Simulation summary

With SevenNet-0+D3(BJ) (machine-learned potential), we obtain for MoSeTe (R3m, No. 160) an arithmetic mean of the Voigt and Reuss shear moduli of 19.00 GPa, a Young's modulus (Voigt–Reuss–Hill average) of 50.92 GPa, a single-crystal elastic constant C11 of 115.7 GPa, a single-crystal elastic constant C12 of 67.77 GPa, a single-crystal elastic constant C13 of 20.45 GPa and a single-crystal elastic constant C33 of 66.99 GPa.
Calculations on In₂SbBi(0 1 0) (P2₁/m, No. 11) (9.7 Å film) with DFT (LDA) yield a WF of 4.33 eV.
With DFT (LDA), we obtain for zinc-blende aluminium nitride a harmonic mean of the directional hole effective masses of 0.657 m_e.
Calculations on Pb8SeS3Te4 (R-3m) with MACE-MPA-0 (machine-learned potential) yield a single-crystal elastic constant C44 of 31.43 GPa, an ω_max(Γ) of the simulation cell of 154.8 cm-1, a mixing enthalpy with respect to R3̄m Pb₂SeTe and R3̄m Pb₂STe of 0.915 meV/atom, a ν_VRH of 0.279, a longitudinal sound speed in the polycrystalline material of 3.027 km s⁻¹ and a vt (polycrystal) of 1.676 km s⁻¹.
Calculations on SnGe3Si8 (P1) with DFT-PBEsol (remark: doubtful) yield a me* of 0.26 m_e.
With DFT (r2SCAN), we obtain for Al₃P₂As (Imm2, No. 44) a V/N of 21.2 Å^3/atom.
With MACE-MPA-0 (machine-learned potential), we obtain for the (0 0 1) surface of titanium orthosilicate (TiSiO₄) (P2₁, No. 4) (4.8 Å film) a surface energy per unit area of 1.14 J m-2.
Calculations on YSc₂AlN₄(0 1 0) (C2/m, No. 12) (6.4 Å film) with DFT-PBE yield a surface energy per unit area of 1.93 J m-2.
Calculations on the neutral C self-interstitial (Cᵢ) in W₂CSi (P6₃/mmc, No. 194) (32-atom cell) with DFT (r2SCAN) (remark: doubtful: the cells may differ in a second way, such as a distortion that only some of them made, so their differences needn't come from the stated change) yield a DOS within ~0.4 eV of EF of 0.458 states/eV per atom.
Calculations on Ba₂CdAs₂(1 0 0) (Cmc2₁, No. 36) (4.6 Å film) with HSE06@PBE yield an E_vac − E_VBM of 2.97 eV.
With DFT-PBEsol, we obtain for the (100) surface of orthorhombic NiGe (Pnma) (5.3 Å film) a nearest-neighbor distance averaged over all atoms of 2.326 Å, an extent of the slab's atomic coordinates along the surface normal of 4.725 Å and a shortest interatomic distance of 2.293 Å.
Calculations on a thin (112̄0)-oriented layer of GaAlSbBi (about 9 Å thick (on the ordered crystal's own axes), with P for the outermost Bi) with DFT-PBE yield a calculated minimum direct energy gap of 0.597 eV.
With DFT (LDA), we obtain for Sn₂SiGe₃ (P3m1, No. 156) a DOS within ~0.4 eV of EF of 0.078 states/eV per atom.
Calculations on PdIn (R3̄m, No. 166) with DFT-PBEsol (remark: doubtful) yield a DOS within ~0.4 eV of EF of 0.378 states/eV per atom.
Calculations on TiTaS₂Te₂ (C2/m, No. 12) with PBE+D3(BJ) yield a lattice parameter a of 13.76 Å, a lattice parameter b of 3.462 Å, a length of lattice vector c of 6.026 Å, a calculated density of 6.780 g/cc, a nearest-neighbor distance averaged over all atoms of 2.544 Å and a β (conventional cell) of 110.7 °.
With DFT-PBE, we obtain for the (11-20) surface of Y2CoAgBi2 (R3m) (7.0 Å film) a calculated bandgap of 0.00 eV.